Computed values

We ran DFT (r2SCAN) on C14 Laves phase CsNa$_2$ and found that its wavelength at the reflectance minimum is 390 nm and its reflectance R(λ$_{dip}$) is 61 %.
When Mg2RuZn (Imm2) is calculated with DFT (r2SCAN), the wavelength at the reflectance minimum is 510 nm and the reflectance R(λ$_{dip}$) is 42 %.
When tetragonal Sc$_3$Pd$_{12}$Sb (#123) is calculated with DFT (r2SCAN), the wavelength at the reflectance minimum is 690 nm and the reflectance R(λ$_{dip}$) is 51 %.
When monoclinic Sc$_6$GeSe$_3$S$_2$ (#12) is calculated with DFT (r2SCAN), the wavelength at the reflectance minimum is 670 nm and the reflectance R(λ$_{dip}$) is 25 %.
We ran DFT (r2SCAN) on tetragonal NbRhCu (#107) and found that its wavelength at the reflectance minimum is 400 nm and its reflectance R(λ$_{dip}$) is 51 %.
We ran DFT (r2SCAN) on orthorhombic YSc$_2$RhPd$_2$Sn$_3$ (#38) and found that its wavelength at the reflectance minimum is 440 nm and its reflectance R(λ$_{dip}$) is 46 %.
When cubic Ca$_5$Pd$_6$Ge$_6$ (#229) is calculated with DFT (r2SCAN), the wavelength at the reflectance minimum is 430 nm and the reflectance R(λ$_{dip}$) is 36 %.
When orthorhombic Mg$_8$Pt$_2$Zn (#71) is calculated with DFT (r2SCAN), the wavelength at the reflectance minimum is 580 nm and the reflectance R(λ$_{dip}$) is 65 %.
When BaCu2As2 (P4/mmm) is calculated with DFT (r2SCAN), the wavelength at the reflectance minimum is 630 nm and the reflectance R(λ$_{dip}$) is 27 %.
We ran DFT (r2SCAN) on ThCr2Si2-type SrCo$_2$Si$_2$ and found that its wavelength at the reflectance minimum is 420 nm and its reflectance R(λ$_{dip}$) is 38 %.
We ran r²SCAN+U on SrW4O12 (Im-3m) and found that its wavelength at the reflectance minimum is 570 nm and its reflectance R(λ$_{dip}$) is 0.0 %.
We ran DFT (r2SCAN) on CaIrGa5 (P4/mmm) and found that its wavelength at the reflectance minimum is 480 nm and its reflectance R(λ$_{dip}$) is 53 %.